Calculated properties

Q: What does rSCAN give for a two-dimensional crystal of WMoTe$_{4}$?
A: The N(E) within ~0.4 eV of E$_{F}$ is 0.199 states/eV per atom.

Q: What does r2SCAN+SOC give for a bismuth-on-silicon substitution (Bi$_{Si}$) (next to 4 Ge, 1 Mo, 1 Si and 4 W) in W$_{2}$MoGe$_{2}$Si$_{4}$ [#44] (1/12 substitution)?
A: The N(E) within ~0.4 eV of E$_{F}$ is 0.170 states/eV per atom.

Task: estimate the GGA-PBE result for a hafnium-on-zirconium substitution (Hf$_{Zr}$) in Zr$_{2}$Ir [#140] (1/16 substitution).
Answer: N(E) within ~0.4 eV of E$_{F}$ 1.095 states/eV per atom

Task: estimate the GGA-PBE result for a mercury-on-aluminum substitution (Hg$_{Al}$) (site 1 of 4) in Nb$_{3}$Al$_{5}$ [#47] (1/20 substitution).
Answer: N(E) within ~0.4 eV of E$_{F}$ 0.501 states/eV per atom

Task: estimate the vdW-DF-cx result for a neutral S vacancy (next to 3 Nb) in NbWS2Se2 [P3m1] (24-atom cell).
Answer: N(E) within ~0.4 eV of E$_{F}$ 0.302 states/eV per atom

Task: estimate the GGA-PBE result for neutral antisite phosphorus on the iodine sublattice (P$_{I}$) in Mg$_{2}$CdPI$_{2}$Cl [#123] (28-atom simulation cell).
Answer: N(E) within ~0.4 eV of E$_{F}$ 0.267 states/eV per atom

Task: estimate the GGA-PBEsol result for a neutral tin vacancy (V$_{Sn}$) in TaSnS$_{2}$ [#194] (32-atom simulation cell).
Answer: N(E) within ~0.4 eV of E$_{F}$ 0.371 states/eV per atom

Q: What does optB86b-vdW give for an indium-on-titanium substitution (In$_{Ti}$) in TiRuO$_{4}$ [#65] (1/4 substitution)?
A: The N(E) within ~0.4 eV of E$_{F}$ is 0.620 states/eV per atom.